Simulation summary

transition-state theory on r²SCAN+rVV10 gives the reaction Si-N + H2O → Si-OH + H-N of one molecule with one Si-N bond in hydrogenated amorphous silicon carbon nitride (SiCN:H) with 39 at.% H (model composition Si₃₆N₂₂C₂₈H₅₄) (at one 1.72 Å bond taken as typical, where the attacked silicon bonds to 3 N and 1 C and the departing nitrogen to 1 H and 2 Si, making angles of 118° and 128° with the bond) (remark: not checked against measurements; the glass is a bond-switching model; other bonds change too; rough, as the saddle's unstable mode wasn't resolved; leaves out any barrier to the bond's final parting; no tunnelling or back reaction) a lg A at 25 °C (prefactor A in s⁻¹, incl. ZPVE contribution) of 10.7, a decadic logarithm of the rate coefficient in s⁻¹ for a molecule in the site neighbouring the bond at 400 °C of -3.9, a decadic logarithm of the rate in s⁻¹, normalised per bond, with the dissolved molecules in equilibrium with 1 bar of gas at 400 °C of -8.7, a lg A at 400 °C (prefactor A in s⁻¹, incl. ZPVE contribution) of 10.7, a decadic logarithm of the rate coefficient in s⁻¹ for a molecule in the site neighbouring the bond at 900 °C of 2.3 and a decadic logarithm of the rate in s⁻¹, normalised per bond, with the dissolved molecules in equilibrium with 1 bar of gas at 900 °C of -3.1.
transition-state theory on r²SCAN+rVV10 gives the reaction Si-CH3 + H2S → Si-SH + CH4 of one molecule with one Si-CH3 bond in organosilicate glass (SiCOH) with two methyl groups to three Si (modelled as Si27C18O45H54) (at one 1.84 Å bond picked as typical, with the attacked Si bonded to 3 O and 1 C, and the leaving C to 3 H and 1 Si at angles of 111°, 111° and 111° to the bond) (remark: not checked against measurements; the glass is a bond-switching model; no tunnelling or back reaction) a lg A at 900 °C (prefactor A in s⁻¹, incl. ZPVE contribution) of 12.7.
transition-state theory on r²SCAN+rVV10 predicts that the reaction Si-O + NH3 → Si-NH2 + H-O of one molecule with one Si-O bond in amorphous SiO2 (at one 1.63 Å bond picked as typical, with the attacked Si bonded to 4 O, and the leaving O to 2 Si at an angle of 125° to the bond) (remark: not checked against measurements; a learned potential made the glass; rough, as the saddle's unstable mode wasn't resolved; no tunnelling or back reaction) has a lg A at 25 °C (prefactor A in s⁻¹, incl. ZPVE contribution) of 11.7, a decadic logarithm of the rate coefficient in s⁻¹ for a molecule in the site neighbouring the bond at 400 °C of -4.3, a decadic logarithm of the rate in s⁻¹, normalised per bond, with the dissolved molecules in equilibrium with 1 bar of gas at 400 °C of -8.9, a lg A at 400 °C (prefactor A in s⁻¹, incl. ZPVE contribution) of 11.4, a decadic logarithm of the rate coefficient in s⁻¹ for a molecule in the site neighbouring the bond at 900 °C of 2.3 and a decadic logarithm of the rate in s⁻¹, normalised per bond, with the dissolved molecules in equilibrium with 1 bar of gas at 900 °C of -2.9.
transition-state theory on r²SCAN+rVV10 predicts that the reaction Si-C + HF → Si-F + H-C of one molecule with one Si-C bond in SiOCN (amorphous, 11 at% H, model formula Si₄₀O₄₀N₁₈C₁₀H₁₄) (attack at the Si of one SiO3C1 unit, 1.98 Å bond picked for low final-state energy, leaving C attached to 2 H and 2 Si at 101°, 102° and 140° to this bond) (remark: not checked against measurements; the glass is a bond-switching model; no tunnelling or back reaction) has a lg A at 25 °C (prefactor A in s⁻¹, incl. ZPVE contribution) of 13.5, a decadic logarithm of the rate coefficient in s⁻¹ for a molecule in the site neighbouring the bond at 400 °C of 2.9, a decadic logarithm of the rate in s⁻¹, normalised per bond, with the dissolved molecules in equilibrium with 1 bar of gas at 400 °C of 0.2, a lg A at 400 °C (prefactor A in s⁻¹, incl. ZPVE contribution) of 12.6, a decadic logarithm of the rate coefficient in s⁻¹ for a molecule in the site neighbouring the bond at 900 °C of 6.8 and a decadic logarithm of the rate in s⁻¹, normalised per bond, with the dissolved molecules in equilibrium with 1 bar of gas at 900 °C of 2.7.
transition-state theory on r²SCAN+rVV10 predicts that the reaction Si-H + H2S → Si-SH + H2 of one molecule with one Si-H bond in amorphous silicon nitride with 20 at.% incorporated H (SiN:H, simulated as Si₄₄N₆₂H₂₆) (single site chosen for low product energy, bond length: 1.48 Å, attacked Si coordination: 1 H + 3 N, leaving H coordination: 1 Si) (remark: not checked against measurements; the glass is a bond-switching model; no tunnelling or back reaction) has a lg A at 900 °C (prefactor A in s⁻¹, incl. ZPVE contribution) of 12.2.
transition-state theory on r²SCAN+rVV10 gives the reaction Si-C + H2O → Si-OH + H-C of one molecule with one Si-C bond in hydrogenated amorphous silicon carbide (a-SiC:H, 42 at.% H, Si₄₀C₄₄H₆₀ cell) (Si–C 1.86 Å, one bond taken as typical, target Si linked to 1 H and 3 C, outgoing C linked to 4 Si at 95°/104°/109° to the bond) (remark: not checked against measurements; the glass is a bond-switching model; no tunnelling or back reaction) a lg A at 25 °C (prefactor A in s⁻¹, incl. ZPVE contribution) of 13.7, a decadic logarithm of the rate coefficient in s⁻¹ for a molecule in the site neighbouring the bond at 400 °C of -7.1, a decadic logarithm of the rate in s⁻¹, normalised per bond, with the dissolved molecules in equilibrium with 1 bar of gas at 400 °C of -12.5, a lg A at 400 °C (prefactor A in s⁻¹, incl. ZPVE contribution) of 12.6, a decadic logarithm of the rate coefficient in s⁻¹ for a molecule in the site neighbouring the bond at 900 °C of 1.0 and a decadic logarithm of the rate in s⁻¹, normalised per bond, with the dissolved molecules in equilibrium with 1 bar of gas at 900 °C of -4.9.
transition-state theory on r²SCAN+rVV10 gives the reaction P=O + H2O → P(OH)-OH of one molecule with one P=O bond in P-doped silica glass (PSG, atomic P/Si = 1/8, Si₃₂P₄O₇₄ supercell) (at one typical double bond, 1.45 Å long, between O bonded to 1 P in all and the attacked P, whose O ligands lie at 1.45, 1.55, 1.55 and 1.59 Å) (remark: not checked against measurements; the glass is a bond-switching model; no tunnelling or back reaction) a lg A at 25 °C (prefactor A in s⁻¹, incl. ZPVE contribution) of 13.4, a decadic logarithm of the rate coefficient in s⁻¹ for a molecule in the site neighbouring the bond at 400 °C of 0.4, a decadic logarithm of the rate in s⁻¹, normalised per bond, with the dissolved molecules in equilibrium with 1 bar of gas at 400 °C of -2.7, a lg A at 400 °C (prefactor A in s⁻¹, incl. ZPVE contribution) of 12.5, a decadic logarithm of the rate coefficient in s⁻¹ for a molecule in the site neighbouring the bond at 900 °C of 5.2 and a decadic logarithm of the rate in s⁻¹, normalised per bond, with the dissolved molecules in equilibrium with 1 bar of gas at 900 °C of 0.6.
transition-state theory on r²SCAN+rVV10 predicts that the reaction Si-N + H2 → Si-H + H-N of one molecule with one Si-N bond in Si₂N₂O in the amorphous state (one typical site, r(Si–N) = 1.73 Å, CN of attacked Si = 1 O + 3 N, CN of leaving N = 3 Si, θ(Si–N–Si) = 86°, 119° from the reacting bond) (remark: not checked against measurements; a learned potential made the glass; other bonds change too; the highest of 3 saddles; rough, as the saddle's unstable mode wasn't resolved; the attacked bond doesn't fully break; no tunnelling or back reaction) has a lg A at 900 °C (prefactor A in s⁻¹, incl. ZPVE contribution) of 11.8.
transition-state theory on r²SCAN+rVV10 predicts that the reaction Si-O + HCl → Si-Cl + H-O of one molecule with one Si-O bond in low-k organosilicate glass (SiCOH) with a 1:3 CH3:Si ratio (Si₃₀C₁₀O₅₅H₃₀ supercell) (attack at the Si of one SiO3C1 unit, 1.65 Å bond picked for low saddle-point energy, leaving O shared by 2 Si with a bridging angle of 122°) (remark: not checked against measurements; the glass is a bond-switching model; rough, as the saddle's unstable mode wasn't resolved; no tunnelling or back reaction) has a lg A at 900 °C (prefactor A in s⁻¹, incl. ZPVE contribution) of 11.1.